1. W2N [I41/amd], free-standing 0.75 nm thick (101) film, 12 atomic layers, both faces W-terminated and cut 0.94 Å above the next N/W layer, 300 K, current along [010]: PBEsol + non-self-consistent spin-orbit coupling on rescaled r²SCAN geometries (remark: not checked against measurements; functionals differ widely on its moments) ballistic conductance per unit width at E − EF = -0.2 eV 4.50 G₀/nm, ballistic conductance per unit width at E − EF = -0.1 eV 4.46 G₀/nm, ballistic conductance per unit width at E − EF = +0.1 eV 5.21 G₀/nm, ballistic conductance per unit width at E − EF = +0.2 eV 3.02 G₀/nm
2. Nb3Al (triniobium aluminide) [Pm-3n], freestanding 1.5-nm-thick (100)-oriented thin film, transport at 300 K along the in-plane <100> axis of higher resistivity, slab of 11 atomic layers ending in Al/Nb planes on both sides: r2SCAN (remark: not checked against measurements; magnetic here, unlike the bulk, perhaps spuriously; functionals differ widely on its moments) ballistic conductance per unit width at E − EF = -0.2 eV 8.02 G₀/nm, ballistic conductance per unit width at E − EF = -0.1 eV 7.09 G₀/nm, ballistic conductance per unit width at E − EF = +0.1 eV 6.53 G₀/nm, ballistic conductance per unit width at E − EF = +0.2 eV 6.49 G₀/nm